Crystal & System & Theory & Remark & Result \\
\hline
short-circuited Al(111)/wurtzite Al$_{0.67}$Sc$_{0.33}$N(0001)/Al(111) capacitor & 8 cation planes thick, ordered alloy with zigzag chains of the rarer cation, fcc Al strained to fit the film, abrupt single-domain model, with 1 N removed and 1 O added for each outermost cation at its top interface, polarized away from the top interface, planes counted from the interface that the polarization points away from & r2SCAN+rVV10 & not checked against measurements & mean net Bader charge on the cations of cation layer 7 2.23 e; mean net Bader charge on the cations of cation layer 8 2.05 e \\
(001)-oriented polar orthorhombic Hf$_{0.5}$Zr$_{0.5}$O$_{2}$ film (space group Pca2_1) between two short-circuited RuAl(110) electrodes & 8 cation planes thick, ordered alloy, CsCl-type RuAl strained to fit the film, abrupt single-domain model, polarization counted from cubic fluorite, polarized from bottom to top, with one O moved from the film's outermost layer into the electrode at the bottom interface, one per 79 Å², neutral cell, planes counted from the interface that the polarization points away from & r2SCAN+rVV10 & not checked against measurements & mean net Bader charge on the cations of cation layer 7 2.66 e; mean net Bader charge on the cations of cation layer 8 2.34 e \\
short-circuited capacitor of tetragonal P4mm BaTiO$_{3}$(001) with Rh-terminated RhAl(001) electrodes & 16 cation planes thick, ending in TiO2 below and BaO above, CsCl-type RhAl strained to fit the film, abrupt single-domain model, polarized toward the top interface, planes counted from the interface that the polarization points away from & r2SCAN+rVV10 & not checked against measurements; the electrode is strained by up to 5.7% & mean net Bader charge on the cations of cation layer 7 2.29 e; mean net Bader charge on the cations of cation layer 8 1.56 e; mean net Bader charge on the cations of cation layer 9 2.28 e; mean net Bader charge on the cations of cation layer 10 1.56 e; mean net Bader charge on the cations of cation layer 11 2.28 e; mean net Bader charge on the cations of cation layer 12 1.56 e \\
tetragonal PbTiO$_{3}$(001) thin film (space group P4mm) with platinum (001) top and bottom electrodes shorted together & 17 cation planes thick, ending in PbO, fcc Pt strained to fit the film, abrupt single-domain model, with La in place of all the outermost cations at its top interface, polarized toward the top interface, planes counted from the interface that the polarization points away from & r2SCAN+rVV10 & not checked against measurements & mean net Bader charge on the cations of cation layer 7 1.44 e; mean net Bader charge on the cations of cation layer 8 2.31 e; mean net Bader charge on the cations of cation layer 9 1.44 e; mean net Bader charge on the cations of cation layer 10 2.31 e; mean net Bader charge on the cations of cation layer 11 1.44 e; mean net Bader charge on the cations of cation layer 12 2.31 e \\
a shorted capacitor of polar (Pca21) Hf0.5Zr0.5O2 (001) between Mo-ended MoN(0001) electrodes & 8 cation planes thick, ordered alloy, NiAs-type MoN strained to fit the film, abrupt single-domain model, polarization counted from cubic fluorite, planes counted from the interface that the polarization points away from & r2SCAN+rVV10 & not checked against measurements; the electrode is strained by up to 8.1% & mean net Bader charge on the cations of cation layer 7 2.66 e; mean net Bader charge on the cations of cation layer 8 2.29 e \\
capacitor stack at 0 V (film: wurtzite GaN (0001), both electrodes: N-terminated WN (0001)) & film thickness 8 cation planes, NiAs-type WN electrodes strained to the film, sharp interfaces, single domain, plane index increasing in the direction of P & r2SCAN+rVV10 & not checked against measurements; an electrode reconstructed & mean net Bader charge on the cations of cation layer 7 1.62 e; mean net Bader charge on the cations of cation layer 8 1.68 e \\
t-KNbO$_{3}$(001) (space group P4mm) between TiC(001) electrodes in short circuit & 16 cation planes thick, ending in NbO2 below and KO above, rock-salt TiC strained to fit the film, abrupt single-domain model, polarized away from the top interface, planes counted from the interface that the polarization points away from & r2SCAN+rVV10 & not checked against measurements; the electrode is strained by up to 8.1% & mean net Bader charge on the cations of cation layer 7 0.83 e; mean net Bader charge on the cations of cation layer 8 2.87 e; mean net Bader charge on the cations of cation layer 9 0.83 e; mean net Bader charge on the cations of cation layer 10 2.87 e; mean net Bader charge on the cations of cation layer 11 0.83 e; mean net Bader charge on the cations of cation layer 12 2.86 e \\
a shorted capacitor of wurtzite Al0.67Sc0.33N (0001) between Pt(111) electrodes & 10 cation planes thick, ordered alloy with zigzag chains of the rarer cation, fcc Pt strained to fit the film, abrupt single-domain model, planes counted from the interface that the polarization points away from & r2SCAN+rVV10 & not checked against measurements & mean net Bader charge on the cations of cation layer 7 2.23 e; mean net Bader charge on the cations of cation layer 8 2.23 e; mean net Bader charge on the cations of cation layer 9 2.23 e; mean net Bader charge on the cations of cation layer 10 2.19 e \\
a shorted capacitor of tetragonal (P4mm) BaTiO3 (001) between Ag(001) electrodes & 16 cation planes thick, ending in TiO2 below and BaO above, fcc Ag strained to fit the film, abrupt single-domain model, polarized toward the top interface, planes counted from the interface that the polarization points away from & r2SCAN+rVV10 & not checked against measurements & mean net Bader charge on the cations of cation layer 7 2.29 e; mean net Bader charge on the cations of cation layer 8 1.56 e; mean net Bader charge on the cations of cation layer 9 2.29 e; mean net Bader charge on the cations of cation layer 10 1.56 e; mean net Bader charge on the cations of cation layer 11 2.29 e; mean net Bader charge on the cations of cation layer 12 1.56 e \\
metal-ferroelectric-metal stack of (001)-oriented Pca2_1 HfO$_{2}$ and Si-terminated MoSi$_{2}$(001) at zero bias & 8 cation planes thick, tetragonal MoSi2 strained to fit the film, abrupt single-domain model, polarization counted from cubic fluorite, planes counted from the interface that the polarization points away from & r2SCAN+rVV10 & not checked against measurements & mean net Bader charge on the cations of cation layer 7 2.65 e; mean net Bader charge on the cations of cation layer 8 2.40 e \\
metal-ferroelectric-metal stack of (001)-oriented Pca2_1 HfO$_{2}$ and Ni-terminated NiSi$_{2}$(001) at zero bias & 8 cation planes thick, fluorite-type NiSi2 strained to fit the film, abrupt single-domain model, polarization counted from cubic fluorite, planes counted from the interface that the polarization points away from & r2SCAN+rVV10 & not checked against measurements; the electrode is strained by up to 6.7% & mean net Bader charge on the cations of cation layer 7 2.66 e; mean net Bader charge on the cations of cation layer 8 2.45 e \\
tetragonal BaTiO$_{3}$(001) thin film (space group P4mm) with rhodium (001) top and bottom electrodes shorted together & 17 cation planes thick, ending in TiO2, fcc Rh strained to fit the film, abrupt single-domain model, planes counted from the interface that the polarization points away from & r2SCAN+rVV10 & not checked against measurements & mean net Bader charge on the cations of cation layer 7 2.30 e; mean net Bader charge on the cations of cation layer 8 1.56 e; mean net Bader charge on the cations of cation layer 9 2.30 e; mean net Bader charge on the cations of cation layer 10 1.56 e; mean net Bader charge on the cations of cation layer 11 2.30 e; mean net Bader charge on the cations of cation layer 12 1.56 e \\
a shorted capacitor of tetragonal (P4mm) BaTiO3 (001) between RuO2-ended SrRuO3(001) electrodes & 17 cation planes thick, ending in BaO, at -1% biaxial strain, cubic perovskite SrRuO3 strained to fit the film, abrupt single-domain model, planes counted from the interface that the polarization points away from & r2SCAN+rVV10 & not checked against measurements & mean net Bader charge on the cations of cation layer 7 1.56 e; mean net Bader charge on the cations of cation layer 8 2.30 e; mean net Bader charge on the cations of cation layer 9 1.56 e; mean net Bader charge on the cations of cation layer 10 2.29 e; mean net Bader charge on the cations of cation layer 11 1.56 e; mean net Bader charge on the cations of cation layer 12 2.30 e \\
short-circuited Al(111)/wurtzite AlN(0001)/Al(111) capacitor & 8 cation layers thick, fcc Al strained to match the film, abrupt interfaces, single domain, layers numbered along the polarization direction & r2SCAN+rVV10 & not checked against measurements; an electrode reconstructed & mean net Bader charge on the cations of cation layer 7 2.40 e; mean net Bader charge on the cations of cation layer 8 2.12 e \\
tetragonal (P4mm) PbTiO$_{3}$(001) sandwiched between RuO$_{2}$-terminated SrRuO$_{3}$(001) electrodes under short-circuit conditions & 13 cation planes thick, ending in PbO, cubic perovskite SrRuO3 strained to fit the film, abrupt single-domain model, planes counted from the interface that the polarization points away from & r2SCAN+rVV10 & not checked against measurements & mean net Bader charge on the cations of cation layer 7 1.44 e; mean net Bader charge on the cations of cation layer 8 2.31 e; mean net Bader charge on the cations of cation layer 9 1.44 e; mean net Bader charge on the cations of cation layer 10 2.31 e; mean net Bader charge on the cations of cation layer 11 1.43 e; mean net Bader charge on the cations of cation layer 12 2.30 e \\
a shorted capacitor of polar (Pca21) Hf0.5Zr0.5O2 (001) between Mo(110) electrodes & 8 cation planes thick, ordered alloy, bcc Mo strained to fit the film, abrupt single-domain model, polarization counted from cubic fluorite, polarized from bottom to top, with one O vacancy between cation planes 3 and 4 from the bottom, on a site that is threefold in the bulk, one per 79 Å², neutral cell, planes counted from the interface that the polarization points away from & r2SCAN+rVV10 & not checked against measurements; the defect is spread over several sites & mean net Bader charge on the cations of cation layer 7 2.66 e; mean net Bader charge on the cations of cation layer 8 2.24 e \\